formula & space group & system & functional & calculated band gap [eV] \\
\hline
WTaSe$_2$Te$_2$ & P3m1 & +1% biaxial strain in the (0001) plane & DFT-LDA & 0.00 \\